DFT results

a learned potential, on a structure that the potential relaxed and DFT didn't run on monoclinic K3Na3O2NI5 in Cm finished: mean atomic volume of the structure optimised with a machine-learned potential and not with DFT = 31.33 Å³/atom, MLFF formation energy E_form of the MLFF-optimised structure without DFT re-optimisation = -1.394 eV atom⁻¹, MLP-predicted formation energy with respect to competing phases for a structure relaxed by the MLP only, without DFT = 66 meV/atom
r2SCAN run on cubic NaCaHg2 in Fm-3m finished: magnetization M = 0.00 Bohr magnetons per atom
r2SCAN run on trigonal Ti3Ru2Ir in P-3m1 finished: ΔH_f = -0.87 eV atom⁻¹
r2SCAN run on LuAlF6 in P42/mcm finished: calculated smallest direct gap = 8.31 eV
r²SCAN+rVV10 run on Cs2TeSe2S2 in C2/m finished: pressure dependence of the mean index of refraction d⟨n⟩/dP = 63.65 10⁻³ per GPa, max. stress optical coefficient (SOC) = 157.9 per TPa, maximum acousto-optic figure of merit M_2 for longitudinal waves = 709.04 10⁻¹⁵ s³/kg, maximum Brillouin figure of merit n⁷p²/(ρv) = 5669 10⁻⁹ m² s/kg
r2SCAN run on monoclinic Cs2Ti5O11 (cesium pentatitanate) in C2/m finished: magnetization M = 0.00 Bohr magnetons per atom
r2SCAN run on trigonal Tl4Nb2O7 in P-3m1 finished: electron band mass = 0.48 m_0
r2SCAN run on trigonal CsCaAuHg3 in P3m1 finished: magnetization M = 0.00 Bohr magnetons per atom
r²SCAN+rVV10 run on triclinic Rb2SiTe3 in P-1 finished: magnetization M = 0.00 Bohr magnetons per atom
HSE06 run on rhombohedral KLi3TiSe4 in R3m finished: calculated band gap = 3.30 eV
r2SCAN run on M'-holmium orthotantalate finished: optical dielectric constant = 4.33, lowest zone-center optical phonon frequency = 109 cm-1, highest zone-centre phonon wavenumber with the longitudinal-optical (LO) correction = 833 cm-1, mean wavenumber of the polar vibrational modes = 224 cm-1
r2SCAN run on orthorhombic EuBN in Cmcm finished: volume = 13.2 Å³/atom
r2SCAN run on TiNbS6 in Pm finished: hyperbolic bandwidth = 0.76 eV, chroma C* = 8, L* value = 59, a* (redness/greenness) = 0.00, b* color value (+ yellow, − blue) = -8, minimum plasma energy over polarizations = 0.59 eV
r²SCAN+rVV10 run on orthorhombic HfS2 (hafnium disulphide) in Pnma finished: volume = 17.6 Å³/atom
r2SCAN run on cubic As (arsenic) in Pm-3m finished: ΔH_f = 0.16 eV atom⁻¹ [observed: As (yellow): formation enthalpy 14.6 kJ/mol (relative to gray arsenic)]
anisotropic Eliashberg theory in PBEsol run on cubic LiZnAl6 in Fm-3m finished: critical temperature within the anisotropic Migdal–Eliashberg formalism = 1.3 K